Computed values

[DFT (r2SCAN)] Ir2AuZn3 (Cmmm), (110) facet, terminated by half a plane of Au, with Zn beneath: surface energy σ = 1.8 J/m2
[DFT (r2SCAN)] Ag2HgGeS4 (I-42m), (001) facet, terminated by half a plane of Ag, with 2 S beneath: surface energy σ = 0.3 J/m2
[DFT (r2SCAN)] Mg (I4/mmm), (101) surface, ending in Mg over Mg: surface energy σ = 0.7 J/m2; vs observed: Mg (P63/mmc): mean surface energy 0.79 J/m²
[DFT (r2SCAN)] Sc3Rh4Cu (R-3m), (0001) facet, terminated by half a plane of Cu, with Rh beneath: surface energy σ = 2.0 J/m2
[r2SCAN+rVV10] Ba2TiAs3 (Cmcm), (110) surface, ending in Ba over As: surface energy σ = 0.8 J/m2
[DFT (r2SCAN)] Y5Pt3 (P6_3/mcm), (10-11) facet, terminated by half a plane of Y, with Pt beneath: surface energy σ = 1.1 J/m2
[r2SCAN+rVV10] K3DyAs2S8 (C2/c), (11-1) facet, terminated by half a plane of K, with K and S beneath: surface energy σ = 0.3 J/m2
[DFT (r2SCAN)] YNiGa4 (Cmcm), (112) surface, ending in Ga over Ni: surface energy σ = 1.1 J/m2